Simulation summary

crystal, space group, case, method, remark, result
LaYTe3, #63, "Zr_Y, in the growth that favours it most", r²SCAN+rVV10 with HSE06 band edges, -, formation energy with Fermi level at valence band top (charge +1) -0.22 eV; formation energy with Fermi level at valence band top (charge 0) 0.33 eV
stannite CuZn2InSe4, -, "Cr_Zn, in the growth that favours it most", r²SCAN with HSE06 band edges, -, formation energy with Fermi level at valence band top (charge +2) 0.42 eV; formation energy with Fermi level at valence band top (charge +1) 0.46 eV; formation energy with Fermi level at valence band top (charge 0) 1.04 eV; formation energy with Fermi level at valence band top (charge -1) 2.53 eV
Hf2RhIrAs2, #6, "H_i, in the growth that favours it most", r²SCAN with HSE06 band edges, -, formation energy with Fermi level at valence band top (charge +1) 1.20 eV; formation energy with Fermi level at valence band top (charge 0) 1.76 eV; formation energy with Fermi level at valence band top (charge -1) 2.72 eV
SrCa8As6, #148, "Se_As, in the growth that favours it most", r²SCAN+rVV10 with HSE06 band edges, further charges may be stable, formation energy with Fermi level at valence band top (charge +1) -0.75 eV; formation energy with Fermi level at valence band top (charge 0) 1.24 eV